Calculated properties

| Formula | Space group | Theory | Wavelength at the reflectance minimum [nm] | dip reflectivity R_dip [%] |
|---|---|---|---|---|
| orthorhombic SrNi6Zn6 intermetallic | Immm | r2SCAN | 420 | 49 |
| tetragonal Ca2MgZn4Ga3 intermetallic | P-4m2 | r2SCAN | 620 | 47 |
| monoclinic calcium lanthanum zirconium arsenide CaLa2ZrAs4 | P2/m | r2SCAN+rVV10 | 500 | 34 |
| BiAlSbO6 | P-31c | r2SCAN | 740 | 9 |